First-principles data

Pd14MnCr (P4/mmm); r2SCAN meta-GGA; occupation n_3d per Cr atom: 4.8; occupied Cr 3d band center relative to the Fermi level: -1.98 eV; occupation n_3d per Mn atom: 5.4; occupied Mn 3d band center relative to the Fermi level: -2.89 eV; occupation n_4d per Pd atom: 9.3; occupied Pd 4d band center relative to the Fermi level: -2.62 eV
CoGa (C2/m); r2SCAN meta-GGA; occupation n_3d per Co atom: 7.9; occupied Co 3d band center relative to the Fermi level: -2.07 eV; occupation n_4s per Ga atom: 1.1; occupied Ga 4s band center relative to the Fermi level: -7.69 eV; occupation n_4p per Ga atom: 2.4; occupied Ga 4p band center relative to the Fermi level: -4.67 eV
Pt6FeTa2 (C2/m); r2SCAN meta-GGA; occupation n_5d per Ta atom: 3.9; occupied Ta 5d band center relative to the Fermi level: -3.61 eV; occupation n_3d per Fe atom: 6.7; occupied Fe 3d band center relative to the Fermi level: -2.77 eV; occupation n_5d per Pt atom: 8.9; occupied Pt 5d band center relative to the Fermi level: -3.86 eV
BeLiSb (P63mc); r2SCAN meta-GGA; occupation n_5s per Sb atom: 1.3; antimony 5s band centre (filled states only, valence band top at zero): -10.13 eV; occupation n_5p per Sb atom: 3.7; antimony 5p band centre (filled states only, valence band top at zero): -3.41 eV
CoCr9B6 (I4/m); r2SCAN meta-GGA; occupation n_3d per Cr atom: 5.1; occupied Cr 3d band center relative to the Fermi level: -2.77 eV; occupation n_3d per Co atom: 7.7; occupied Co 3d band center relative to the Fermi level: -3.29 eV; occupation n_2p per B atom: 2.6; occupied B 2p band center relative to the Fermi level: -4.49 eV
Pd3MgSc2 (P-3m1); r2SCAN meta-GGA; occupation n_3d per Sc atom: 1.8; occupied Sc 3d band center relative to the Fermi level: -2.48 eV; occupation n_4d per Pd atom: 9.4; occupied Pd 4d band center relative to the Fermi level: -3.55 eV
Al2InCl8 (C2/m); r2SCAN+rVV10; occupation n_5s per In atom: 1.4; indium 5s band centre (filled states only, valence band top at zero): -3.81 eV; occupation n_5p per In atom: 1.1; occupation n_3p per Al atom: 1.5; occupation n_3p per Cl atom: 5.4; chlorine 3p band centre (filled states only, valence band top at zero): -3.76 eV
ZnHgK2Br6 (R3); r2SCAN+rVV10; occupation n_4p per Br atom: 5.6; bromine 4p band centre (filled states only, valence band top at zero): -1.11 eV